Computed values

Formula & Space group & System & Theory & Remark & Near-Fermi-level density of states (DOS, window half-width ≈ 0.4 eV) [states/eV per atom] \\
\hline
PbSiGe₂ & P-4m2 & Ga_Pb defect, x_Ga = 25% & PBE & - & 0.215 \\
B2 AlIr & Pm-3m & Ga_Al defect, on 1 of 16 sublattice sites & PBEsol & doubtful & 0.263 \\
Y₃Cs₃N₂ & P-62m & V_Cs⁰ defect, 24-site supercell & PBE & - & 0.899 \\
Ru₂LuSi₂ & I4/mmm & Ni_Si defect, on 1 of 10 sublattice sites & optB88-vdW & - & 0.622 \\
NbTa₂Ti₃C₆ & C2/m & - & PW91 & - & 0.315 \\
MoSeTe & Pmn2₁ & - & PBEsol & - & 0.341 \\
Hg2Ga2Se3Te & P3m1 & - & PBE+D3(BJ) & - & 0.429 \\
Mg₂BaSb₂ & P4/nmm & - & vdW-DF-C09 & - & 0.358 \\
NbMoS₄ & P-6m2 & Nb_Mo⁰ defect, (0001)-oriented, in-plane biaxial strain of -1.2%, supercell size 24 atoms & PBE+D3(BJ) & doubtful & 0.493 \\
Cr₃P & I-4 & Co_Cr defect (next to 12 Cr and 2 P), x_Co = 8.33% & r2SCAN & - & 0.887 \\
NiCoTi₂Si₂ & Pmn2₁ & - & PBEsol & - & 0.717 \\
Sn₂Si₄CGe₅ & P1 & - & PBEsol & - & 0.138 \\